Calculated properties

At the SevenNet-l3i5 (machine-learned potential) level, lanthanum bismuth aluminum oxide (LaBiAl₂O₆) (space group Fm3̄m) shows a Hill shear modulus of 107.0 GPa, an aggregate Young's modulus Y (VRH) of 270.6 GPa, an elastic constant C11 of 293.2 GPa, an elastic constant C12 of 140.5 GPa, an elastic constant C44 of 134.1 GPa and a Voigt-Reuss-Hill Poisson ratio ν_VRH of 0.264. According to MACE-MPA-0+D3(BJ) (machine-learned potential), PbGeSi₂O₈ (space group C2) has a Hill shear modulus of 16.73 GPa, an aggregate Young's modulus Y (VRH) of 38.42 GPa, a Voigt-Reuss-Hill Poisson ratio ν_VRH of 0.148, a vL (polycrystal) of 3.070 km s⁻¹, a shear sound speed (polycrystalline) of 1.973 km s⁻¹ and an elastic Debye temperature θD of 261.9 K.